## GeTe(0001) slab in R$\bar{3}$m, no. 166, terminated by Te over Ge
r2SCAN+rVV10 results
cleavage energy: 18.7 meV Å⁻²
azimuthally averaged tensile surface stress: 0.0 N/m

## InSe2 in C2/m, (001) surface, ending in Se over In
r2SCAN+rVV10 results
cleavage energy: 18.3 meV Å⁻²
azimuthally averaged tensile surface stress: 0.2 N/m

## 2H-NbS$_{2}$(0001) slab, terminated by S over Nb
r2SCAN+rVV10 results
cleavage energy: 24.5 meV Å⁻²
azimuthally averaged tensile surface stress: 0.0 N/m

## WMoS$_{4}$(010) slab in Amm2, no. 38, terminated by 2 S over WMo
r2SCAN+rVV10 results
cleavage energy: 22.4 meV Å⁻²
azimuthally averaged tensile surface stress: 0.0 N/m

## HfSiTe$_{4}$(010) slab in Cmc2$_{1}$, no. 36, terminated by Te over Te and Te
r2SCAN+rVV10 results
cleavage energy: 24.1 meV Å⁻²
azimuthally averaged tensile surface stress: 0.1 N/m

## In2Te5 in C2/m, (20-1) surface, ending in Te over Te and In
r2SCAN+rVV10 results
cleavage energy: 19.6 meV Å⁻²
azimuthally averaged tensile surface stress: 0.1 N/m

## NbNiTe$_{5}$(010) slab in Cmcm, no. 63, terminated by Te over 4 Te
r2SCAN+rVV10 results
cleavage energy: 24.8 meV Å⁻²
azimuthally averaged tensile surface stress: 0.1 N/m

## ZrSeS$_{2}$(001) slab in P2$_{1}$/m, no. 11, terminated by 2 S over Zr
r2SCAN+rVV10 results
cleavage energy: 20.2 meV Å⁻²
azimuthally averaged tensile surface stress: 0.0 N/m

## SnGeS$_{3}$(100) slab in P2$_{1}$/c, no. 14, terminated by S over Ge
r2SCAN+rVV10 results
cleavage energy: 21.3 meV Å⁻²
azimuthally averaged tensile surface stress: 0.1 N/m

## gray As in R-3m, (0001) surface, ending in As over As
r2SCAN+rVV10 results
cleavage energy: 31.5 meV Å⁻²
azimuthally averaged tensile surface stress: 1.7 N/m

## VPS$_{4}$(001) slab in C2/m, no. 12, terminated by 2 S over S
r2SCAN+rVV10 results
cleavage energy: 18.0 meV Å⁻²
azimuthally averaged tensile surface stress: 0.1 N/m

## Nb$_{3}$Cl$_{8}$(0001) slab in P$\bar{3}$m1, no. 164, terminated by 3 Cl over Cl
r2SCAN+rVV10 results
cleavage energy: 16.5 meV Å⁻²
azimuthally averaged tensile surface stress: 0.0 N/m

## LiC$_{12}$(0001) slab in P6/mmm, no. 191, terminated by 6 C over Li
r2SCAN+rVV10 results
cleavage energy: 29.7 meV Å⁻²
azimuthally averaged tensile surface stress: -0.1 N/m